r2SCAN+rVV10 gives O$_{3}$SZn$_{4}$ [I$\bar{4}$2m, No. 121] a mean atomic volume of 13.3 Å³ per atom.

r2SCAN+rVV10 predicts that AlNTi$_{2}$ [P6$_{3}$/mmc, No. 194] has a degree of elongation of the equilibrium particle shape of 1.24, a flatness of the crystal's equilibrium form of 1, a surface area fraction of the dominant form on the equilibrium crystal shape of 42 %, an average surface energy of the equilibrium crystal shape of 2.33 J/m2, an E$_{f}$ of a 5 nm nanoparticle of -1.084 eV atom⁻¹ and a Wadell sphericity of the Wulff polyhedron of 0.94.

r2SCAN+U predicts that Ba24NiV7O40 [I-4m2] has a density of 5.76 g/cm^3.

the study of adsorption in the RPA (on RPBE's orbitals and r2SCAN's structures) predicts that the (11-20) surface of ZnInAsTe [R3m] (sites: 1) has a ΔE_H* (RPA) of 0.63 eV.

optB86b-vdW predicts that NbPd$_{2}$Te$_{3}$ [P2$_{1}$/m, No. 11] has a calculated bandgap energy of 0.00 eV.

r2SCAN meta-GGA predicts that a (110) slab of Al$_{14}$Ca$_{11}$O$_{32}$ [C2, No. 5] has a specific surface energy of 1.34 J/m2.

r2SCAN meta-GGA predicts that Ga$_{2}$Te$_{3}$ [Imm2, No. 44] has a G of 17 GPa and a modulus of elasticity in tension of 42 GPa.

r2SCAN meta-GGA gives interstitial He (He$_{i}$) in Pt$_{5}$Te$_{4}$ [P2$_{1}$/c, No. 14] an E$_{bind}$ (single He interstitial) of -1.26 eV, a partial atomic volume of a single added He atom of 5.0 Å3 and a Δμ$_{tot}$ of the cell upon incorporation of a single He atom of 0.00 μB.

r2SCAN meta-GGA gives a (010) slab of Nd$_{3}$SbSe$_{2}$ [Immm, No. 71] a DFT-r2SCAN adsorption energy of atomic hydrogen of 0.23 eV, a DFT-r2SCAN NH$_{2}$ adsorption energy of -0.66 eV and a difference in adsorption energy (H minus NH$_{2}$) at the r2SCAN level of 0.89 eV.

r2SCAN meta-GGA predicts that CuSSm$_{2}$ [Cmcm, No. 63] (remark: 4f moments left out) has a net magnetic moment μ of 0.00 μB/atom.

RPA, on RPBE's structures predicts that the (10-10) surface of NiAs-type ScTe [P63/mmc] (sites: 1) has a RPA adsorption energy of CH$_{3}$ of -0.01 eV.

RPBE predicts that a (0001) slab of Ge$_{2}$Ni$_{3}$Sr [P6$_{3}$/mmc, No. 194] has an adsorption energy of atomic hydrogen at the GGA-RPBE level of -0.69 eV.

HSE06 hybrid DFT gives Gd$_{3}$LuMo$_{6}$O$_{24}$ [P1, No. 1] a calculated band gap with SOC of 4.70 eV.

r2SCAN meta-GGA predicts that a (31$\bar{1}$) slab of Lu$_{5}$Te$_{7}$ [C2/m, No. 12] has a specific surface energy of 0.43 J/m2.

r2SCAN+rVV10 gives InIrO$_{4}$ [P2$_{1}$/c, No. 14] a ΔE$_{f}$ of -1.27 eV atom⁻¹.

an optimally tuned hybrid (PBE-based) predicts that ordered Ga$_{0.5}$Al$_{0.5}$As$_{0.5}$P$_{0.5}$ [R3m, No. 160] has a tuned fraction of short-range exact exchange of 26.9 % and a spread of the Wannier function used for tuning of 3.35 Å².